## InGaZnO₄ (amorphous, OH-terminated, rearranged) with F substituted for OH at an areal density of 5.2 nm⁻², periodic surface cell, 1.16 nm² in area
r2SCAN+rVV10 results
remark: one patch of a glass that a learned potential made
mean Bader charge before the modification (surface In bonded to 3 F of the added atoms): 1.98 e
mean Bader charge after the modification (surface In bonded to 3 F of the added atoms): 2.07 e
mean length of the intact back bonds to O before the modification (surface In bonded to 3 F of the added atoms): 2.211 Å
mean length of the intact back bonds to O after the modification (surface In bonded to 3 F of the added atoms): 2.191 Å

## HNMe2 adsorbed on bare GaAs(110), coverage 0.74 per nm², intact
ωB97M-V//r2SCAN+rVV10 results
remark: the same calculation in r2SCAN+rVV10 missed its lab check
adsorption energy (negative if bound): -1.57 eV